First-principles data

Compound & Method & Remark & Result \\
\hline
C$_2$H$_5$(a) → CH$_3$CH(a) + H(a) on the Ru(0001) facet & rev-vdW-DF2 & not checked against measurements & reaction energy (each species adsorbed separately) -0.45 eV \\
SiO(OH)⁻ + Cl dissociation channel of electron attachment to an isolated SiOCl(OH) molecule & B2GP-PLYP-D3(BJ)//ωB97X-D3(BJ) & not checked against measurements & thermochemical threshold energy at 0 K 1.94 eV \\